* 4H-SiC, cobalt dopant on a carbon site (Co$_{C}$), 4H, C k site, +1 charge state, off-center Co, resembling a vacancy–interstitial pair: DFT-r2SCAN distance of the cobalt atom from its nominal lattice position 1.20 Å